interstitial Cd in amorphous Al$_{2}$O$_{3}$ (net charge +2, mean of per-cell minimum-energy sites) was studied in r²SCAN (remark: this method missed its lab check; a learned potential made the glass), where its distance from Cd to its nearest atom equals 2.18 Å.